Simulation summary

Q: What does r2SCAN give for Mn2Co2N (Cmmm) (+1.5% [100] uniaxial strain)?
A: The net magnetic moment is 1.67 μB/atom.

Q: What does PBE give for MnCoNi6 (R-3m)?
A: The net magnetic moment is 1.02 μB/atom.

Task: estimate the vdW-DF-C09 result for Cu7Co (Pmmm) (at the lattice parameters of Fe7Co).
Answer: net magnetic moment 0.17 μB/atom

Q: What does r2SCAN give for MnCoPt3Ni3 (P-4m2)?
A: The net magnetic moment is 1.17 μB/atom.